First-principles data

We ran PBE0-D3(BJ) on gaseous Ta(OH) (remark: spin-orbit coupling is treated only roughly) and found that its energy of the quintet relative to the triplet is 22.6 kJ/mol and its broken-symmetry singlet–triplet energy difference, E(BS singlet) − E(triplet) is 27.5 kJ mol⁻¹.